PBEsol ΔSCF on r²SCAN+rVV10 geometries run on clean (10-10)-oriented GaN surface, surface Ga atom (bonded to 3 N, and to C of the adsorbate; level with the adsorbate-free surface's top heavy atom; one of 2 alike) beside intact adsorbed MgCp2, surface coverage 1.01 nm⁻² (remark: its lab check passed, but had no case like this; partly dissociated, with a bond stretched by over 18%; its calibration, in a metal, may not carry over) finished: Ga 2p3/2 core ionization energy (relative to the vacuum level of the surface with no adsorbate, calibrated using one experimental peak) = 1121.64 eV
PBEsol ΔSCF on r²SCAN+rVV10 geometries run on clean (110)-oriented GaAs surface, surface Ga atom (bonded to 2 As, and to 2 F of the adsorbate; 0.5 Å below the adsorbate-free surface's top heavy atom) beside reacted ClF3 (split into Cl (on As), F (on As) and 2 × F (on Ga)), surface coverage 0.74 nm⁻² (remark: its lab check passed, but had no case like this; its calibration, in a metal, may not carry over; other products may be lower) finished: Ga 2p3/2 core ionization energy (relative to the vacuum level of the surface with no adsorbate, calibrated using one experimental peak) = 1122.04 eV